triclinic H1 K1 O3 Se1 in P-1, O-site Cl (next to 1 H and 1 Se), sublattice concentration 1/12 | mBEEF (remark: doubtful) | theoretical largest Eg near the Fermi energy: 2.471 eV
tetragonal Au1 La1 Pd1 Sn2 (100) in P4/nmm, 4.6-Å-thick slab | PBEsol | work function Φ: 4.21 eV
monoclinic Ba1 Nb2 O8 Sn1 (100) in C2/m, 9.0-Å-thick slab | HSE03 (remark: doubtful: it includes the strain energy of another functional's geometry) | γ_surf: 1.67 J m⁻²
tetragonal Co1 Fe2 Ni3 Pt2 in P4mm, neutral Ni-on-Pt antisite defect, 32 atoms per supercell | PBEsol | density of electronic states g(E) within roughly 0.4 eV on either side of the Fermi level: 0.917 states/eV per atom | spin polarisation near the Fermi level: -52.94 % | total spin magnetic moment of the cell: 40.82 Bohr magnetons | largest on-site spin moment: 2.987 Bohr magnetons
cubic Au1 Cu4 Rh1 in F-43m, neutral Au vacancy, 24 atoms per supercell | r²SCAN | density of electronic states g(E) within roughly 0.4 eV on either side of the Fermi level: 0.449 states/eV per atom
monoclinic ordered PdTe1.5Se0.5 in P21, neutral native Te interstitial, 24-atom cell, μi = μi(pure element) | vdW-DF-C09 (remark: doubtful: it includes the strain energy of another functional's geometry) | defect formation enthalpy ΔHf: 2.92 eV
monoclinic Mn2 S4 Ti1 (110) in C2/m, 9.4-Å-thick slab | HSE06 | theoretical electronic band gap: 0.00 eV
monoclinic As1 Cd2 Pb4 Sn2 Te7 in Cm, dopants on mutually distant sites | PBEsol | defect pairing energy (negative when pairing is favourable): -0.034 eV
monoclinic Mn1 Pt1 Se4 in C2/m | rev-vdW-DF2+U (remark: not the ground state) | largest on-site spin moment: 3.966 Bohr magnetons
orthorhombic Cu1 K1 S1 in Pnma | PBEsol | theoretical largest Eg near the Fermi energy: 1.697 eV | theoretical HOMO-LUMO energy gap ΔEHL: 1.697 eV
monoclinic Ag7 Al1 Au1 Ge1 Sb1 in Cm | PET-OMAD-S (machine-learned potential) | bulk modulus B0: 100 GPa
Ti2Al in P-62m | PBEsol | cell volume per atom: 16.3 Å3/atom
rhombohedral Ag1 Al1 Au4 Zn2 in R-3m, neutral Al-on-Ag antisite defect, 32-atom cell, μi = μi(pure element) | PBEsol | defect formation enthalpy ΔHf: -0.59 eV
cubic In1 Ni1 Pd1 Zn1 (110) in F-43m, 8.7-Å-thick slab | PBEsol | density of electronic states g(E) within roughly 0.2 eV on either side of the Fermi level: 0.508 states/eV per atom
orthorhombic Ag1 Cu7 in Cmmm | r2SCAN+SOC | density of electronic states g(E) within roughly 0.4 eV on either side of the Fermi level: 0.281 states/eV per atom
Zr2Sn in Pnma, neutral Zr interstitial, 24-atom cell, Zr-rich | LAK (remark: doubtful: it includes the strain energy of another functional's geometry) | defect formation enthalpy ΔHf: 5.87 eV